[EAM (force field)] rhombohedral Al₇Ta₆ (space group #166), -2% uniaxial strain parallel to [112̄0]: average volume per atom = 17 Å³/atom
[EAM (force field)] Fe4Co3 (space group I4/mmm): average volume per atom = 11 Å³/atom
[GGA-PBEsol] tetragonal Ge₂Mg₂STe₃ (space group #123): average volume per atom = 24 Å³/atom
[vdW-DF-cx] orthorhombic N (space group #71), pressurized to 1.5 GPa: average volume per atom = 17 Å³/atom